With r2SCAN, we obtain for Zr2ZnP [P21/m, no. 11] a zirconium 4d occupation number per atom of 3.4, a DOS-weighted average of E − E_F over occupied Zr 4d states of -2.01 eV, a zinc 3d occupation number per atom of 9.9, a DOS-weighted average of E − E_F over occupied Zn 3d states of -7.62 eV, a phosphorus 3p occupation number per atom of 3.9 and a DOS-weighted average of E − E_F over occupied P 3p states of -4.27 eV.
Calculations on 193Ir Mössbauer spectroscopy of Sc3IrPd2 [P4/mmm, no. 123] with r2SCAN yield an Ir isomer shift relative to Ir metal of 1.31 mm/s.